First-principles data

At the r2SCAN meta-GGA level, a PtRu5(11-20) slab (P-6m2) (8.1 Å film) shows a specific surface energy of 3.30 J/m2.